* Sr4SbAsBr2 (space group I-4m2): GLLB-SC conduction-band effective mass 0.44 m₀
* Cd2SnPbP4 (space group I-4): hybrid DFT (HSE06) conduction-band effective mass 0.05 m₀
* BiSbO4 (space group I41/a): optB88-vdW conduction-band effective mass 0.74 m₀
* CaHgBr2 (space group R-3m): DFT (PBEsol) conduction-band effective mass 0.32 m₀
* In4Ga2SbP5 (space group C2): hybrid DFT (HSE06) conduction-band effective mass 0.08 m₀
* Mg2Cd2ZnS5 (space group Cm): PBEsol+D3 conduction-band effective mass 0.19 m₀
* Pb3Sc4O9 (space group R-3m): DFT-LDA conduction-band effective mass 0.37 m₀
* InSbTe3 (space group Pnma), 2D slab, 2 layers: HSE06+D3(BJ) conduction-band effective mass 0.31 m₀
* Cs2MgMnF6 (space group P4/mmm): DFT (r2SCAN) (remark: doubtful) conduction-band effective mass 3.93 m₀
* Zn3S2Te (space group P63mc): DFT (r2SCAN) conduction-band effective mass 0.17 m₀
* MgNbOsGa (space group F-43m): MS1 conduction-band effective mass 0.36 m₀
* Ta4Pt4AlIn3 (space group P-43m): TASK conduction-band effective mass 0.26 m₀
* Sr2Zn3O5 (space group Immm): DFT (PBEsol) conduction-band effective mass 0.28 m₀
* Al3PAs2 (space group P6_3mc): DFT (PBEsol) conduction-band effective mass 0.38 m₀
* Al5GaP5As (space group P1): DFT (r2SCAN) conduction-band effective mass 0.32 m₀
* NbS2H (space group R3m): r2SCAN+D3(BJ) conduction-band effective mass 0.72 m₀
* HgHI (space group P1): PBEsol+D3 conduction-band effective mass 0.36 m₀
* PbGe2Si5 (space group Fmm2): optB88-vdW (remark: doubtful) conduction-band effective mass 0.24 m₀
* MgAl2GeO6 (space group C2/c): DFT (PBEsol) conduction-band effective mass 0.42 m₀
* Ag2CdSiS3Te (space group Cm): DFT (r2SCAN) conduction-band effective mass 0.19 m₀
* CrInSe3 (space group Cmc2_1): r2SCAN+rVV10 conduction-band effective mass 0.80 m₀
* TlInF3 (space group C2/m): DFT (PBEsol) conduction-band effective mass 0.51 m₀
* YBiMo2N6 (space group C2/c): DFT-LDA conduction-band effective mass 0.68 m₀
* NbOBr2 (space group P-1): rev-vdW-DF2 conduction-band effective mass 0.83 m₀